Simulation summary

crystal  symmetry  system  method  frequency at 50% cumulative lattice thermal conductivity [1/cm]  frequency at 90% cumulative lattice thermal conductivity [1/cm]
bismuth chromite  Pnma, no. 62  300 K  r2SCAN+U  83  350
La₄N₂S₃  C2/c, no. 15  300 K  r2SCAN  39  197
lithium hexafluoroplatinate(IV)  P4₂/mnm, no. 136  300 K  r2SCAN  56  195
ordered Ba₀.₂Sr₀.₈Te  I4/mmm, no. 139  600 K  r2SCAN+rVV10  52  85
monoclinic gadolinium tungstate  -  600 K  r2SCAN  42  447
La₂Cu₂O₅  C2/m, no. 12  600 K  r2SCAN  60  239
TiRuRhAl  F4̄3m, no. 216  600 K  r2SCAN  132  245
ordered Ba₀.₂₅Sr₀.₅Ca₀.₂₅Se  P2/m, no. 10  600 K  r2SCAN+rVV10  48  95
platinum(IV) fluoride  Fdd2, no. 43  300 K  r2SCAN  38  113
Ca₂CdAs₂  Cmc2₁, no. 36  600 K  r2SCAN+rVV10  36  120
YBiO₄  P2/c, no. 13  600 K  r2SCAN  65  363
CoFeCrO₄  Imma, no. 74  300 K  r2SCAN+U  76  217
ordered Hf₀.₅Zr₀.₅C  P4/mmm, no. 123  600 K  r2SCAN  129  295
CsCd₄As₃  P4/mmm, no. 123  300 K  r2SCAN+rVV10  33  76
beta-iron tetraphosphide  -  600 K  r2SCAN  130  245
Tb2CuGe4O12  P-1  at 300 K  r2SCAN  50  176
Sr2Ca2SbAsO  I4mm  at 300 K  r2SCAN+rVV10  54  208
y-YPS  -  300 K  r2SCAN  66  165
Ba₂SrBi₂  P3̄m1, no. 164  300 K  r2SCAN+rVV10  24  68
TlSc₃(BO₃)₄  R32, no. 155  300 K  r2SCAN  91  285
BaGa4O7  Pmn21  at 300 K  r2SCAN  53  294
Mo3S4  R-3  at 600 K  r2SCAN  48  117
FeIn(BO₃)₂  R3̄, no. 148  300 K  r2SCAN+U  82  217
Sr₂PdSn₂O₈  C2/m, no. 12  300 K  r2SCAN  56  140
Cs₆InAs₃  P2₁/m, no. 11  300 K  r2SCAN+rVV10  20  78
nickel metasilicate  C2/c, no. 15  600 K  r2SCAN+U  89  421
Ti2Pd3  Cmcm  at 300 K  r2SCAN  58  208
Sr₂AgAuO₄  C2/m, no. 12  300 K  r2SCAN  54  160
aluminium monoxycarbide  Pna2₁, no. 33  600 K  r2SCAN  155  347
zircon-type lutetium(III) phosphate  I4₁/amd, no. 141  300 K  r2SCAN  70  160
Fe₃Ge  Pm3̄m, no. 221  600 K  r2SCAN  147  225
double perovskite Ba2MnMoO6  Fm-3m  at 300 K  r2SCAN+U  76  210